Rb2PaF7 (C2/c, no. 15) was studied in HSE06, on the structure from r²SCAN, where its high-frequency dielectric constant (HSE06) equals 2.30.
monoclinic NaSbS2 (C2/c) was studied in HSE06, on the structure from r²SCAN+rVV10, where its high-frequency dielectric constant (HSE06) equals 6.96.
BaTe2O6 (Cmcm) was studied in HSE06, on the structure from r²SCAN+rVV10, where its high-frequency dielectric constant (HSE06) equals 4.00.
Sr4BiAsO (I4mm, no. 107) was studied in HSE06, on the structure from r²SCAN, where its high-frequency dielectric constant (HSE06) equals 7.25.